formula & space group & functional & result \\
\hline
monoclinic Ca2 O4 V1 & No. 14 & r²SCAN+U & site-averaged V spin moment (incl. induced contributions) 1 μ_B \\
TlMnVCl6 & C2 & r²SCAN+U+rVV10 & site-averaged Mn spin moment (incl. induced contributions) 5 μ_B; site-averaged V spin moment (incl. induced contributions) 2 μ_B \\
rhombohedral Cl8 Eu1 Pb3 & No. 166 & r²SCAN+U & site-averaged Eu spin moment (incl. induced contributions) 6.97 μ_B \\
orthorhombic Co1 Ge1 O1 Se1 & No. 29 & DFT-r2SCAN & site-averaged Co spin moment (incl. induced contributions) 3 μ_B \\
trigonal O6 Ru1 Te1 Tl1 & No. 149 & DFT-r2SCAN & site-averaged Ru spin moment (incl. induced contributions) 2.89 μ_B \\
monoclinic Cu1 Li4 Mn3 O16 P4 & No. 6 & r²SCAN+U & site-averaged Cu spin moment (incl. induced contributions) 1 μ_B \\
columbite NiNb₂O₆ & - & r²SCAN+U & site-averaged Ni spin moment (incl. induced contributions) 2 μ_B \\
monoclinic Cu2 Mn3 O8 & No. 12 & DFT-r2SCAN & site-averaged Cu spin moment (incl. induced contributions) 0.90 μ_B \\